Simulation summary

Calculations on HgAgAsO4 (001) (Fdd2) with r2SCAN meta-GGA yield a surface energy of 0.43 J/m².
Calculations on ZnAgCa (001) (C2/m) with r2SCAN meta-GGA yield a surface energy of 0.67 J/m².
With r²SCAN+rVV10, we obtain for In2Ba4Te2Se5 (211) (P4/mbm) a surface energy of 0.60 J/m².
Calculations on ZrBiO4 (010) (P-1) with r²SCAN+rVV10 yield a surface energy of 0.99 J/m².